Calculated properties

We ran a mean-field microkinetic model on optB88-vdW//rev-vdW-DF2 (worse than guessing on published processes) on thermal ALD of Cu on Cu(111) from Cu(P(CH3)3)(acac), then B2H6 (doses: 10 Pa for 2 s then 100 Pa for 10 s, with 5 s purges, acac: acetylacetonate) (remark: this model missed its lab check; the model has no sink for the precursor's carbon, so any that stays limits growth; self-limited growth, with solid B2O3 favoured; growth that counts as self-limited may still rise with the dose) and found that its net growth per cycle (GPC) of Cu at 200 °C is 1.1 atoms/nm².